Computed values

## SrLa₃Mn₄O₁₂ (space group No. 229)
r2SCAN+U results
wavelength of the reflectance dip: 480 nm
reflectance at the local minimum of the reflection spectrum: 4 %

## face-centered cubic Ru
r2SCAN meta-GGA results
wavelength of the reflectance dip: 580 nm
reflectance at the local minimum of the reflection spectrum: 72 %

## Y₆SnAs₃S₂ (space group No. 12)
r2SCAN meta-GGA results
wavelength of the reflectance dip: 600 nm
reflectance at the local minimum of the reflection spectrum: 29 %

## Ti₂AgAu (space group No. 99)
r2SCAN meta-GGA results
wavelength of the reflectance dip: 460 nm
reflectance at the local minimum of the reflection spectrum: 46 %

## Ru₄PdGa₅ (space group No. 123)
r2SCAN meta-GGA results
wavelength of the reflectance dip: 630 nm
reflectance at the local minimum of the reflection spectrum: 36 %

## Sc₆Cu₅Zn (space group No. 65)
r2SCAN meta-GGA results
wavelength of the reflectance dip: 480 nm
reflectance at the local minimum of the reflection spectrum: 31 %

## Li3Pb (space group Fm-3m)
r2SCAN meta-GGA results
wavelength of the reflectance dip: 570 nm
reflectance at the local minimum of the reflection spectrum: 4 %

## Y2IrAgC (space group P4/mmm)
r2SCAN meta-GGA results
wavelength of the reflectance dip: 590 nm
reflectance at the local minimum of the reflection spectrum: 41 %

## SrPd₂Ge₂ (space group No. 139)
r2SCAN meta-GGA results
wavelength of the reflectance dip: 480 nm
reflectance at the local minimum of the reflection spectrum: 32 %

## YRhSn (space group No. 189)
r2SCAN meta-GGA results
wavelength of the reflectance dip: 720 nm
reflectance at the local minimum of the reflection spectrum: 44 %

## RhPdGe (space group No. 216)
r2SCAN meta-GGA results
wavelength of the reflectance dip: 410 nm
reflectance at the local minimum of the reflection spectrum: 40 %

## Mg4AgZn3 (space group R-3m)
r2SCAN meta-GGA results
wavelength of the reflectance dip: 480 nm
reflectance at the local minimum of the reflection spectrum: 79 %

## Hf₂Ga₃ (space group No. 43)
r2SCAN meta-GGA results
wavelength of the reflectance dip: 420 nm
reflectance at the local minimum of the reflection spectrum: 46 %

## Li₂Pd (space group No. 191)
r2SCAN meta-GGA results
wavelength of the reflectance dip: 650 nm
reflectance at the local minimum of the reflection spectrum: 56 %

## ScTiRh₆ (space group No. 123)
r2SCAN meta-GGA results
wavelength of the reflectance dip: 440 nm
reflectance at the local minimum of the reflection spectrum: 56 %

## CaLaAuSi₃ (space group No. 69)
r2SCAN meta-GGA results
wavelength of the reflectance dip: 630 nm
reflectance at the local minimum of the reflection spectrum: 41 %

## CaCuIn (space group No. 189)
r2SCAN meta-GGA results
wavelength of the reflectance dip: 400 nm
reflectance at the local minimum of the reflection spectrum: 46 %

## CaY₂CSb (space group No. 123)
r2SCAN meta-GGA results
wavelength of the reflectance dip: 540 nm
reflectance at the local minimum of the reflection spectrum: 29 %

## Co₈Zn (space group No. 139)
r2SCAN meta-GGA results
wavelength of the reflectance dip: 430 nm
reflectance at the local minimum of the reflection spectrum: 53 %

## CaY2As2 (space group P4/mbm)
r2SCAN meta-GGA results
wavelength of the reflectance dip: 440 nm
reflectance at the local minimum of the reflection spectrum: 31 %

## CrMn₅Fe₂ (space group No. 139)
r2SCAN meta-GGA results
wavelength of the reflectance dip: 480 nm
reflectance at the local minimum of the reflection spectrum: 50 %

## Y₂Ni₄Zn₅ (space group No. 69)
r2SCAN meta-GGA results
wavelength of the reflectance dip: 520 nm
reflectance at the local minimum of the reflection spectrum: 50 %

## Mg₃Ru₂PdSn₃ (space group No. 189)
r2SCAN meta-GGA results
wavelength of the reflectance dip: 480 nm
reflectance at the local minimum of the reflection spectrum: 40 %

## Pd₂Al₅ (space group No. 15)
r2SCAN meta-GGA results
wavelength of the reflectance dip: 570 nm
reflectance at the local minimum of the reflection spectrum: 57 %